Calculations on the Fe3Co4Si (114) surface (space group I4/mmm, #139) (slab: large) with learned potential, on a structure that it relaxed and DFT didn't yield a MLIP adsorption energy of H2O at the MLIP-relaxed geometry, without DFT relaxation of -0.56 eV, a MLIP adsorption energy of NH3 at the MLIP-relaxed geometry, without DFT relaxation of -0.98 eV and a ΔΔE_ads(H2O − NH3) (relaxed and evaluated with the same ML potential, not DFT-relaxed) of 0.425 eV.
Calculations on the CrCo5 (001) surface (space group Amm2, #38) with learned potential, on a structure that it relaxed and DFT didn't yield a MLIP adsorption energy of H2O at the MLIP-relaxed geometry, without DFT relaxation of -0.52 eV, a MLIP adsorption energy of NH3 at the MLIP-relaxed geometry, without DFT relaxation of -0.92 eV and a ΔΔE_ads(H2O − NH3) (relaxed and evaluated with the same ML potential, not DFT-relaxed) of 0.40 eV.